Crystal; Symmetry; Functional; Result; measured
beta-quartz BeF2; -; PBE; energy relative to the P3121 structure 0.73 meV/atom; -
PbCaTi2O6; P4/mmm, tetragonal; mBJ; hole mass (harmonic mean over directions) 0.572 m_e; -
GeO2; I-4m2, tetragonal; MACE-MPA-0 (machine-learned potential); formation energy -1.8 eV/atom; GeO2 (phase not stated): formation enthalpy = -535 kJ/mol, or -1.85 eV/atom
YVO3; Imma, orthorhombic; CHGNet 0.3.0 (machine-learned potential); lowest optical phonon at the zone centre (negative if imaginary) -46.94 cm⁻¹; -